PBEsol predicts that cubic ordered Sn$_{0.125}$Si$_{0.375}$Ge$_{0.5}$ (P$\bar{4}$3m, No. 215) has a V/N of 23.0 Å³ per atom.
PBE predicts that a sheet of HfZr2Sn3Se12 has a WF of 5.94 eV.
rev-vdW-DF2 gives $\mathrm{Sb_{Ti}}$ in trigonal MoTiS$_3$Te (P3m1, No. 156) (1 in every 4 substituted) an energy of substitution of 3.74 eV.
PBE predicts that triclinic Mg$_3$Cs$_3$Br$_5$Cl$_4$ (P$\bar{1}$, No. 2) (remark: doubtful: it includes the strain energy of another functional's geometry) has a formation energy referenced to the R$\bar{3}$m phases of CsMgCl$_3$ and CsMgBr$_3$ of 3.961 meV/atom.